DFT results

When Mo6IrPt [Pm-3] is calculated with PET-OMAD-S (machine-learned potential), the bulk modulus K is 274 GPa. When γ-MgAgSb is calculated with PBEsol, the bulk modulus K is 67 GPa. We ran MACE-MPA-0 (machine-learned potential) on Zr3Ti2NbN6 [P3m1] and found that its bulk modulus K is 263 GPa. We ran LDA on As2Te2Se [No. 71] and found that its bulk modulus K is 54 GPa. We ran MACE-MPA-0 (machine-learned potential) on Nb3C2 [P4/mbm] and found that its bulk modulus K is 287 GPa. When Rb3OI [No. 221] is calculated with N12, the bulk modulus K is 16 GPa. When SrCd2As2O8 [No. 148] is calculated with PBEsol, the bulk modulus K is 90 GPa. We ran SevenNet-l3i5 (machine-learned potential) on HgCd3S3Te [No. 160] and found that its bulk modulus K is 46 GPa. When WPt [No. 2] is calculated with PET-OMat-S (machine-learned potential), the bulk modulus K is 273 GPa. When ScNi2B2 [No. 15] is calculated with PBEsol, the bulk modulus K is 168 GPa. When LiSc2NbO6 [No. 146] is calculated with r2SCAN, the bulk modulus K is 114 GPa. When Sr2Na2NiO2Se2 [No. 139] is calculated with r2SCAN (remark: doubtful), the bulk modulus K is 60 GPa.